DFT results

formula, symmetry, functional, magnetization M [Bohr magnetons per atom]
tetragonal Li3Pd4Be16Al, I-42m, r2SCAN meta-GGA, 0.00